Calculations on BiAuS2 [P1] with r²SCAN+rVV10 yield a centre of gravity of the occupied S 3p states with respect to the top of the valence band of -2.69 eV.
With DFT (r2SCAN), we obtain for RaAg2GeS4 [I-42m] a centre of gravity of the occupied S 3p states with respect to the top of the valence band of -3.18 eV.
With r²SCAN+U+rVV10, we obtain for TlCoSbCl6 [P312] a centre of gravity of the occupied Sb 5s states with respect to the top of the valence band of -7.22 eV, a 5p-projected electron count per Sb site in the occupied bands of 1.9, a 3p-projected electron count per Cl site in the occupied bands of 5.5 and a centre of gravity of the occupied Cl 3p states with respect to the top of the valence band of -2.67 eV.
Calculations on KCuThSe2S [Cmcm] with r²SCAN+rVV10 yield a centre of gravity of the occupied Th 5f states with respect to the top of the valence band of -1.37 eV, a 4p-projected electron count per Se site in the occupied bands of 4.7, a centre of gravity of the occupied Se 4p states with respect to the top of the valence band of -2.00 eV, a 3p-projected electron count per S site in the occupied bands of 4.7 and a centre of gravity of the occupied S 3p states with respect to the top of the valence band of -2.89 eV.